DFT results

| Compound | Symmetry | Theory | Result |
|---|---|---|---|
| YAu₂ | I4/mmm | r²SCAN, for the best-conducting or the mean polarisation | energy of the lowest plasmon for the best-conducting or the mean polarisation 10.89 eV |
| AuZnAl | F4̄3m | r2SCAN meta-GGA | width of the clear window above the lowest plasmon 0.00 eV; width of the hyperbolic range of photon energy 0.00 eV; chroma C* 25; lightness L* 94; redness a* -7; yellowness b* 24 |